First-principles data

DFT-r2SCAN gives Sc4ZrN5 [Immm] a computed VBM–CBM gap of 0.00 eV.
DFT-HSE06 predicts that KC3ON4H [Fdd2] has a computed VBM–CBM gap of 3.83 eV.
DFT-HSE06 gives orthorhombic SiS2 [Ibam] a computed VBM–CBM gap of 4.02 eV.
DFT-HSE06 gives BaS [Pm-3m] a computed VBM–CBM gap of 2.46 eV. Experiment gives BaS (Fm-3m) a band gap of 4.0 eV.
r2SCANh gives Hf11RuN16 [P2] a computed VBM–CBM gap of 0.99 eV.
G0W0 with spin-orbit coupling gives YAl3Te6 [P-31c] a computed VBM–CBM gap of 2.84 eV.
DFT-r2SCAN gives Ba5SrMg2Si4O16 [P2] a computed VBM–CBM gap of 5.67 eV.
r2SCANh predicts that Bi3HfZrTa11O36 [P1] has a computed VBM–CBM gap of 4.32 eV.
DFT-HSE06 gives Ti6ON2 [P-31m] a computed VBM–CBM gap of 0.00 eV.
r2SCAN+rVV10 gives GeB39P40 [P-4] a computed VBM–CBM gap of 0.00 eV.
DFT-HSE06 gives RbInW2O8 [P2/c] a computed VBM–CBM gap of 4.69 eV.
r2SCANh predicts that Cu3VSe4 [P-43m] has a computed VBM–CBM gap of 1.63 eV.
GW (G0W0 from r2SCAN) predicts that Na5SiP3 [P2_1/c] has a computed VBM–CBM gap of 2.53 eV.
DFT-HSE06 predicts that ordered In1.5Ga0.5Se2S [I4_1/amd] has a computed VBM–CBM gap of 1.36 eV.
DFT-HSE06 gives Na4Ge2Se [Fd-3m] a computed VBM–CBM gap of 2.09 eV.
DFT-HSE06 predicts that A-type Y2O3 has a computed VBM–CBM gap of 5.75 eV. In the lab, Y2O3 (Ia-3) shows a band gap of 5.6 eV (approximate value).
HSEsol predicts that ordered Bi2Se2.5S0.5 [C2/m] (remark: without spin-orbit coupling) has a computed VBM–CBM gap of 0.46 eV.
DFT-HSE06 predicts that Ba3GeNb32O56 [P1] has a computed VBM–CBM gap of 0.87 eV.
DFT-HSE06 gives Cu2BeGeS4 [I-42m] a computed VBM–CBM gap of 1.55 eV.
GW (G0W0 from r2SCAN) predicts that BeSiN2 [Pca2_1] has a computed VBM–CBM gap of 6.67 eV.
r2SCAN+rVV10 predicts that Sc2Mg2Ag [I4/mmm] has a computed VBM–CBM gap of 0.00 eV.
G0W0 with spin-orbit coupling gives NaNbF6 [R-3] a computed VBM–CBM gap of 10.12 eV.
DFT-HSE06 predicts that InAl2N3 [P6_1] has a computed VBM–CBM gap of 3.20 eV.
DFT-HSE06 predicts that BiTa3O9 [Pnma] has a computed VBM–CBM gap of 4.14 eV.
DFT-HSE06 gives AgCuReCl6 [R3] a computed VBM–CBM gap of 2.30 eV.
DD-r2SCANH predicts that O3-NaScO2 has a computed VBM–CBM gap of 7.26 eV.
DFT-HSE06 predicts that MgBeS2 [I-42d] has a computed VBM–CBM gap of 4.15 eV.
PBE0 gives Y2Be2O5 [P-1] a computed VBM–CBM gap of 6.43 eV.
r2SCAN+rVV10 predicts that TiNb8Ga8Sb7 [P4mm] has a computed VBM–CBM gap of 0.00 eV.
DFT-r2SCAN gives LaIr4Hg [F-43m] (treated as non-magnetic) a computed VBM–CBM gap of 0.00 eV.
DFT-r2SCAN gives Ta5Si4 [Pnma] (treated as non-magnetic) a computed VBM–CBM gap of 0.00 eV.
DFT-r2SCAN predicts that Li2MgSi2Te2Se4 [P1] has a computed VBM–CBM gap of 2.15 eV.